When lone vanadium atom on a free-standing one-layer 1H-MoTe2 membrane with one missing Te atom in the top face is calculated with HSE06+rVV10 on r²SCAN+rVV10 geometries (remark: not checked against measurements; the top is a crossing of two electronic states; from below, a trap on the path costs more to leave; assumes that the spin changes freely; leaving the opening costs more), the penetration barrier from above, relative to the landing site is 1.97 eV.

When one Si atom on free-standing graphene with a trivacancy is calculated with HSE06-D3(BJ) on r²SCAN+rVV10 geometries (remark: r2SCAN+rVV10 missed the one such barrier measured; bonds of the sheet break open; the top is no saddle, but the path's highest minimum; only between two bound sites, not for getting free; leaving the opening costs more; partly strain, at r2SCAN+rVV10's lattice constant), the barrier height for translocation through the sheet starting from where it lands is 0.00 eV.

We ran rev-vdW-DF2 on r²SCAN+rVV10 geometries on one B atom on free-standing pristine monolayer 1H-WS2 (remark: r2SCAN+rVV10 missed the one such barrier measured; bonds of the sheet break open; only between two bound sites, not for getting free; partly strain, at r2SCAN+rVV10's lattice constant) and found that its barrier height for translocation through the sheet starting from where it lands is 0.41 eV.

We ran HSE06+rVV10 on r²SCAN+rVV10 geometries on one Pb atom on free-standing monolayer 1T-PtSe2 with two Se vacancies, one in each face and as close as they can be (remark: not checked against measurements; leaving the opening costs more) and found that its cross-layer diffusion barrier starting at the landing site is 1.28 eV.

When one Pt atom on free-standing pristine monolayer 1H-WSe2, at 2% biaxial tension is calculated with r²SCAN+rVV10 (remark: not checked against measurements; the top is a crossing of two electronic states), the cross-layer diffusion barrier starting at the landing site is 1.75 eV.

We ran rev-vdW-DF2 on r²SCAN+rVV10 geometries on single Sc atom on freestanding 1T-HfSe2 monolayer with two Se vacancies at nearest sites on opposite faces (remark: not checked against measurements; may not be converged; the empty opening is metastable) and found that its cross-layer diffusion barrier starting at the landing site is 1.07 eV.

When one zinc atom on free-standing monolayer 1H-MoSe2 with oxygen in place of one selenium of the upper face is calculated with rev-vdW-DF2 on r²SCAN+rVV10 geometries (remark: not checked against measurements), the penetration barrier from above, relative to the landing site is 3.92 eV and the crossing barrier from the lower face to the upper face, with the landed adatom as initial state is 3.76 eV.

We ran RPBE on r²SCAN+rVV10 geometries on lone lead atom on a free-standing one-layer h-BN membrane with a 21.8° pentagon/heptagon tilt grain boundary of the N-N bonded type (remark: not checked against measurements) and found that its penetration barrier from above, relative to the landing site is 5.05 eV and its crossing barrier from the lower face to the upper face, with the landed adatom as initial state is 5.07 eV.

We ran RPBE on r²SCAN+rVV10 geometries on single Pb atom on freestanding 1T-SnS2 monolayer with one S vacancy in the top S layer (remark: not checked against measurements) and found that its penetration barrier from above, relative to the landing site is 0.90 eV and its crossing barrier from the lower face to the upper face, with the landed adatom as initial state is 0.97 eV.

When one Ca atom on free-standing monolayer 1T-HfSe2 with two Se vacancies, one in each face and as close as they can be is calculated with r²SCAN+rVV10 (remark: not checked against measurements; may not be converged; the empty opening is metastable; assumes that the spin changes freely), the cross-layer diffusion barrier starting at the landing site is 1.64 eV.

We ran RPBE on r²SCAN+rVV10 geometries on one In atom on free-standing pristine monolayer h-BN, at 2% biaxial tension (remark: not checked against measurements) and found that its cross-layer diffusion barrier starting at the landing site is 8.91 eV.

We ran HSE06+rVV10 on r²SCAN+rVV10 geometries on one In adatom on freestanding perfect 1H-WSe2 monolayer with the in-plane lattice expanded by 4% biaxially (remark: not checked against measurements) and found that its cross-layer diffusion barrier starting at the landing site is 3.46 eV.

We ran r²SCAN+rVV10 on one P atom on free-standing monolayer h-BN with a four-atom hole (one N and its three neighbours) (remark: r2SCAN+rVV10 missed the one such barrier measured; the atom falls into the opening, which then holds it; a hop in from further out wasn't calculated; leaving the opening costs more) and found that its barrier height for translocation through the sheet starting from where it lands is 0.00 eV.

We ran RPBE on r²SCAN+rVV10 geometries on single Ca atom on freestanding 1H-phase MoSe2 monolayer with both Se atoms removed from each of two neighbouring columns (remark: not checked against measurements; assumes that the spin changes freely; leaving the opening costs more) and found that its cross-layer diffusion barrier starting at the landing site is 1.36 eV.

When single Zr atom on freestanding 1T-TiS2 monolayer with two S vacancies at nearest sites on opposite faces is calculated with r²SCAN+rVV10 (remark: not checked against measurements; the empty opening is metastable; a trap on the path costs more to leave), the cross-layer diffusion barrier starting at the landing site is 0.75 eV.

We ran HSE06+rVV10 on r²SCAN+rVV10 geometries on one In adatom on unsupported graphene with one missing C atom, under 2% biaxial tension (remark: not checked against measurements; assumes that the spin changes freely) and found that its cross-layer diffusion barrier starting at the landing site is 2.44 eV.

We ran HSE06+rVV10 on r²SCAN+rVV10 geometries on one Mn atom on free-standing pristine monolayer 1H-WSe2, at 2% biaxial tension (remark: not checked against measurements; assumes that the spin changes freely) and found that its cross-layer diffusion barrier starting at the landing site is 1.23 eV and its through-plane migration barrier across the sheet from the deepest site is 0.76 eV.

We ran HSE06+rVV10 on r²SCAN+rVV10 geometries on one Ti adatom on freestanding perfect 1H-WSe2 monolayer with the in-plane lattice expanded by 4% biaxially (remark: not checked against measurements; may not be converged; a trap on the path costs more to leave; assumes that the spin changes freely) and found that its cross-layer diffusion barrier starting at the landing site is 0.48 eV.

We ran rev-vdW-DF2 on r²SCAN+rVV10 geometries on lone yttrium atom on a free-standing one-layer h-BN membrane with a 21.8° pentagon/heptagon tilt grain boundary of the N-N bonded type (remark: not checked against measurements; a trap on the path costs more to leave; from below, a trap on the path costs more to leave; the highest hop lies on one face, not in the crossing) and found that its penetration barrier from above, relative to the landing site is 0.40 eV and its crossing barrier from the lower face to the upper face, with the landed adatom as initial state is 0.72 eV.

When single Cs atom on freestanding 1T-PtSe2 monolayer with two Se vacancies at nearest sites on opposite faces is calculated with RPBE on r²SCAN+rVV10 geometries (remark: not checked against measurements), the cross-layer diffusion barrier starting at the landing site is 3.78 eV.

When one Mg atom on free-standing monolayer 1H-MoTe2 with two Te vacancies, one in each face and as close as they can be is calculated with HSE06+rVV10 on r²SCAN+rVV10 geometries (remark: not checked against measurements; may not be converged; assumes that the spin changes freely; leaving the opening costs more), the cross-layer diffusion barrier starting at the landing site is 0.56 eV.

When one Sn atom on free-standing monolayer 1T-HfSe2 with two Se vacancies, one in each face and as close as they can be is calculated with RPBE on r²SCAN+rVV10 geometries (remark: not checked against measurements; may not be converged; the empty opening is metastable; assumes that the spin changes freely; leaving the opening costs more), the cross-layer diffusion barrier starting at the landing site is 0.33 eV and the through-plane migration barrier across the sheet from the deepest site is 0.31 eV.

When one strontium atom on free-standing monolayer 1H-WS2 with a vacancy of one tungsten and three of its sulfur neighbours (cut from the upper face) is calculated with rev-vdW-DF2 on r²SCAN+rVV10 geometries (remark: not checked against measurements; leaving the opening costs more), the penetration barrier from above, relative to the landing site is 1.91 eV and the crossing barrier from the lower face to the upper face, with the landed adatom as initial state is 1.98 eV.